Calculated properties

the aqueous equilibrium [Au(C3H4N2)(H2O)3]³⁺ ⇌ [Au(C3H4N2)(OH)(H2O)2]²⁺ + H⁺ (ligand, in any protonation state: imidazole) was studied in DLPNO-CCSD(T)/CBS//B3LYP-D4 plus ωB97M-V/SMD solvation with no outer waters and a literature proton hydration energy (remark: the same calculation in ωB97M-V/SMD missed its lab check; the method's mean absolute error on like measurements is 4.4 log units), where its pKa (25 °C) equals -17.5.